Calculated properties

According to HSE06, interstitial H near the interface of Al2O3 on In-terminated InAs(001) (2.1 Å into the InAs from interface 2, the lower cation-terminated (001) face of InAs against Al2O3, bonded to 1 As at charge +1, bonded to 1 In at charge -1) (remark: one site in one model; a charge may be bound only by the small cell; this method missed its lab check) has a Fermi contact coupling of 115In at the atom carrying the most spin, charge state 0 of 1820.6 MHz.